compound	symmetry	system	functional	remark	result
ZrTiSi<sub>2</sub>	P2<sub>1</sub>/m, monoclinic	(010) surface, 3.7 Å thick film	PBEsol	-	surface energy γ 2.09 J m-2
Ti<sub>2</sub>GeO<sub>6</sub>	C2, monoclinic	-	LAK	doubtful	directionally averaged hole effective mass (harmonic mean) 2.721 mₑ